{"formula": "ordered Ba0.5Sr1.5Zn4AlSn3", "sg": "No. 42", "xc": "DFT (LDA)", "remark": "doubtful: it includes the strain energy of another functional's geometry", "enthalpy of mixing ΔH_mix from the P-4m2 end members Ba2Zn4AlSn3 and Sr2Zn4AlSn3 [meV atom⁻¹]": 2.428}
{"formula": "Sn3AlZn4SrBa", "sg": "No. 24", "xc": "DFT-r2SCAN", "enthalpy of mixing ΔH_mix from the P-4m2 end members Ba2Zn4AlSn3 and Sr2Zn4AlSn3 [meV atom⁻¹]": 3.650}